Formula & Space group & System & Theory & Remark & Result \\
\hline
a-GaZnO (Ga:Zn = 1:5) & - & O atom (bonded to 1 Ga and 3 Zn; 3.14 Å from the defect) at an O vacancy (charge +2; the missing O was bonded to 4 Zn; nearest metals Zn at 2.1 Å, Zn at 2.3 Å, Zn at 2.3 Å, Zn at 2.4 Å and Zn at 2.9 Å) & r²SCAN & such values missed their lab check; a learned potential made the glass & ¹⁷O quadrupole coupling constant (C_Q) -2.10 MHz; asymmetry parameter of the nuclear quadrupole interaction 0.53 \\
gas-phase dissociative ionization e⁻ + InMe2(tBu) → InMe2 + tBu⁺ + 2 e⁻ & - & - & B2GP-PLYP-D3(BJ)//ωB97X-D3(BJ) & not checked against measurements & thermochemical onset at 0 K 8.91 eV \\
the third transition state in the aqueous cleavage of the Si-N bond of Si(NH2)2F-NHSiH3 (a cluster model of silicon nitride) by HF & - & 2 further explicit waters, etchant at 1 mol/L, associative path; at this point: H transfer & B3LYP-D4/C-PCM & - & d(Si–N) for the bond to the leaving group 1.901 Å; imaginary-mode frequency ν$_{i}$ (magnitude) 326 1/cm \\
gas-phase reaction MoBr2 → MoBr + Br & - & - & CCSD(T)//PBE0-D3(BJ) & - & reaction enthalpy for bond cleavage at 298 K 320.3 kJ/mol \\
amorphous In-Ga-Zn-O (In:Ga:Zn = 1:3:6) & - & Zn atom (bonded to 4 O; 3.28 Å from the defect) at interstitial H (charge -1; as H on metal; nearest metals Ga at 1.6 Å, Ga at 2.3 Å, Zn at 2.6 Å, Zn at 3.1 Å and Zn at 3.3 Å) & HSE06 on r2SCAN geometries & such values missed their lab check; a learned potential made the glass; usually not the lowest form at this charge & C_Q(⁶⁷Zn) -12.1 MHz \\
a-GaZnO (Ga:Zn = 2:1) & - & O atom (neighbours Ga at 1.84 Å (which has 4 O), Ga at 1.86 Å (3 O), Zn at 1.95 Å (4 O); 3.28 Å from the defect) at an O vacancy (charge +1; the missing O was bonded to 2 Ga and 1 Zn; nearest metals Ga at 1.9 Å, Zn at 2.0 Å, Ga at 2.2 Å, Ga at 3.2 Å and Ga at 3.5 Å) & HSE06 on r2SCAN geometries & a learned potential made the glass; this form is never the stable one in HSE06 & s-projected atomic spin population (PAW sphere) 0.005 electrons; p-projected spin density integrated over the atomic PAW sphere 0.041 electrons \\
amorphous In-Ga-Zn-O (In:Ga:Zn = 3:1:2) & - & In atom (neighbours O at 2.11, 2.11, 2.14, 2.17 and 2.19 Å; H at 2.40 Å; nearest metal In at 3.16 Å; 2.4 Å from the defect) at interstitial H (charge 0; as H on metal; nearest metals In at 2.4 Å, Zn at 2.7 Å, Zn at 2.8 Å, Zn at 3.0 Å and In at 3.1 Å) & r²SCAN & a learned potential made the glass; the structure isn't a minimum in HSE06; this form is never the stable one in HSE06 & s-projected atomic spin population (PAW sphere) -0.008 electrons; p-projected spin density integrated over the atomic PAW sphere -0.005 electrons; spin-up minus spin-down d occupation in the atom's PAW sphere 0.005 electrons \\
gas-phase reaction GeH3(OiPr) → GeH4 + Me2CO & - & - & PBE0-D3(BJ) & not checked against measurements & Δ‡H at 298 K (one step) 244.7 kJ/mol; S$_{TS}$ − S$_{reactants}$ at 298 K and 1 bar, single step -13 J/(mol K) \\
4H-SiC & P6$_{3}$mc & Fe substituting for Si, 4H polytype, charge 0, spin 2, on the hexagonal site of Si, about Cs symmetry, nucleus: Si with 4 C at 1.86 to 1.89 Å, 3.09 Å from the atom with the most spin, the higher in isotropic coupling's size of 2 such & DD-PBE0 on HSE06 geometries & - & spin-up minus spin-down electron count in the atom's Voronoi cell 0.024 electrons \\
amorphous InGaZnO$_{4}$ cooled from the melt at 3 K/ps & - & In atom (bonded to 4 O; to 5 O without the defect; 3.78 Å from the defect) at an O vacancy holding one H (charge -1; as H on metal; the missing O was bonded to 1 In, 1 Ga and 2 Zn; nearest metals Ga at 1.7 Å, Zn at 1.9 Å, In at 2.4 Å, Zn at 2.5 Å and Ga at 3.5 Å) & HSE06 on r2SCAN geometries & such values missed their lab check, which had only other elements; a learned potential made the glass; it may ionize in a larger cell; metals trap two of the electrons, and in HSE06 such forms are almost never as stable as charge +1 & ¹¹⁵In NQCC (C_Q) 200 MHz \\
clean W(110) & - & reaction [C4H10O3P]H* + Hf(MeCp)2Me(OMe) → [C4H10O3P]Hf(MeCp)2(OMe)* + CH4 (Hf(MeCp)2Me(OMe) = methoxo(methyl)bis(methylcyclopentadienyl)hafnium) at a full inhibitor layer of butylphosphonic acid (bound by BuPO3H2 → PC4H10O3* + ½ H2; 5.4 per nm²), less one molecule per cell,, surface cell area 1.48 nm², p = 10 Pa & transition-state theory on optB88-vdW//r2SCAN+rVV10 & not checked against measurements; a spectator ligand has slipped on or left its metal; the reference layer relaxed to a lower form; with estimated vibrations & log10 of the net rate per site in s⁻¹ at 150 °C, for this reaction in the absence of competing ones -11.7; log10 of the net rate per site in s⁻¹ at 250 °C, for this reaction in the absence of competing ones -10.4; log10 of the net rate per site in s⁻¹ at 350 °C, for this reaction in the absence of competing ones -9.6 \\
gas-phase dissociative ionization e⁻ + CH3C≡CH → C2H⁺ + CH3 + 2 e⁻ & - & parent molecule: propyne & CCSD(T)//ωB97X-D3(BJ) & - & thermochemical onset at 0 K 16.97 eV \\
free sheet of graphene & - & one impact of a neutral 25 eV Ar atom, incident along the normal, on a line that passes 1.10 Å from C at the top and 1.11 Å from C at the top, slab at 0 K, at the moment of the greatest force on the projectile & r2SCAN molecular dynamics & one trajectory, not a mean & F$_{projectile}$ 25.6 eV/Å; nearest-neighbour projectile–C separation d$_{NN}$ 1.83 Å; instantaneous penetration depth of the projectile from the topmost host atom (negative above it) -1.17 Å; E$_{kin}$ of the projectile 7.58 eV \\
ion-pair production in the gas phase (e + TaHF$_{2}$ → TaF$_{2}$⁺ + H⁻ + e) & - & - & B2GP-PLYP-D3(BJ)//ωB97X-D3(BJ) & not checked against measurements; a ground state's spin is unsure & thermochemical onset at 0 K 10.63 eV \\
one Cs atom on free-standing monolayer h-BN with a four-atom hole (one B and its three neighbours) & - & - & HSE06+rVV10 on r2SCAN+rVV10 geometries & not checked against measurements & through-sheet diffusion barrier from where the atom lands 6.52 eV \\
transfer of C$_{2}$H$_{5}$ from adsorbed Al(C$_{2}$H$_{5}$) to the Al/Sc-terminated Al$_{3}$Sc(111) surface, leaving Al* & - & - & optB88-vdW//rev-vdW-DF2 & the same calculation in rev-vdW-DF2 missed its lab check & intrinsic activation energy of the surface step, from the adsorbed reactant 1.14 eV \\